{"compound": "Ag3US4", "space_group": "P2/c", "method": "HSE06", "theoretical band gap [eV]": 0.93}
{"compound": "Sc₆Sn₂Si", "space_group": "P6̄2m", "method": "r2SCAN", "theoretical band gap [eV]": 0.00}
{"compound": "RuIrO₄", "space_group": "I4₁md", "method": "HSE06", "theoretical band gap [eV]": 0.50}
{"compound": "MgCrSi₂O₆", "space_group": "Pbca", "method": "HSE06", "theoretical band gap [eV]": 3.84}
{"compound": "PbNbF₆", "space_group": "C2/m", "method": "HSE06", "theoretical band gap [eV]": 2.14}
{"compound": "Tl3Ba2NpS6", "space_group": "C2/m", "method": "HSE06", "theoretical band gap [eV]": 1.44}
{"compound": "Th₆C₃N₂H", "space_group": "C2/m", "method": "r2SCAN", "theoretical band gap [eV]": 0.00}
{"compound": "NaNi(SO₄)₂", "space_group": "C2/m", "method": "r²SCAN+U", "theoretical band gap [eV]": 0.00}
{"compound": "Sr3LaBi3", "space_group": "P213", "method": "HSE06", "theoretical band gap [eV]": 1.11}
{"compound": "Au₄Sn₂GeBi", "space_group": "I4/mmm", "method": "r2SCAN", "theoretical band gap [eV]": 0.00}
{"compound": "La₄AuAl", "space_group": "P2₁/m", "method": "r2SCAN", "theoretical band gap [eV]": 0.00}
{"compound": "BaSnI₄", "space_group": "C2/m", "method": "HSE06", "theoretical band gap [eV]": 2.75}
{"compound": "BaSrAs2", "space_group": "Cm", "method": "r²SCAN+rVV10", "theoretical band gap [eV]": 0.00}
{"compound": "Ba2YBiO6", "space_group": "C2/m", "method": "r2SCAN", "theoretical band gap [eV]": 2.69}
{"compound": "La₃ScIr₈", "space_group": "R3m", "method": "r2SCAN", "theoretical band gap [eV]": 0.00}
{"compound": "AgAuI₂Cl₂", "space_group": "C2/c", "method": "HSE06", "theoretical band gap [eV]": 1.50}